{"formula": "triclinic ordered GeSe0.25S0.75", "sg": "P-1", "case": "calcium at the germanium position (CaGe), an ordered alloy, on the 2i site with 3 S neighbours at a mean 2.44 Å", "xc": "hybrid DFT (HSE06)", "distance from the Ca atom to its nearest neighbour, S (charge 0) [Å]": 2.77, "displacement of the Ca atom from the lattice site (charge 0) [Å]": 0.39}